MS1 run on half-Heusler CoTiAs finished: volume = 14.3 Å³/atom
DFT (PBEsol) run on A15-type V₃Ge, Cd-for-Ge substitution (Cd_Ge), 1 out of 8 finished: density of states within about 0.4 eV of the Fermi level = 1.229 states/eV per atom
r²SCAN-L run on Tl₂YNaCl₆ (space group R-3), neutral Tl antisite on the Y site (Tl_Y), 40 atoms per supercell, pure elements as reference (remark: doubtful: it includes the strain energy of another functional's geometry) finished: formation energy = 6.89 eV
PET-OMAD-S (machine-learned potential) run on Ti₃HfGe₂ (space group Fmm2) finished: volume = 16.6 Å³/atom
hybrid DFT (HSE06) run on Zr3RuFe2 (space group P4/mmm), (101) surface, 12.0 Å film finished: density of states within about 0.2 eV of the Fermi level = 0.503 states/eV per atom, spin polarisation near the Fermi level = -9.79 %, largest spin moment on one atom = 2.532 μB
HISS run on MnYCsBr₆(11-20) slab (space group P312), thickness t = 14.0 Å finished: electron affinity = 2.58 eV
hybrid DFT (HSE06) run on Cu₈YMg₃ (space group P1) finished: density of states within about 0.4 eV of the Fermi level = 0.384 states/eV per atom
HSEsol run on Co4Pd3 (space group P3m1) finished: density of states within about 0.4 eV of the Fermi level = 0.439 states/eV per atom, spin polarisation near the Fermi level = -48.71 %, largest spin moment on one atom = 2.312 μB
SevenNet-l3i5 (machine-learned potential) run on La3ScO6 (space group R-3) finished: formation energy = -3.47 eV/atom
r²SCAN+rVV10 run on SrSnS3 (space group R-3), (11-20) surface, 13.6 Å film finished: surface energy = 0.46 J/m2
MS0 run on gamma-MnO2 (space group C2/m) (remark: not the ground state) finished: net magnetic moment = 1.00 μB/atom
PBEsol+D3(BJ) run on CsIBr2 (space group R-3m) (remark: doubtful) finished: hole mass (harmonic mean over directions) = 1.419 m_e